YCuO3 (R-3c) by DFT-LDA → volume 10.3 Å³ per atom
Ti4Ni4In2BiSb (I-4) by CHGNet 0.3.0 (machine-learned potential) → volume 17.9 Å³ per atom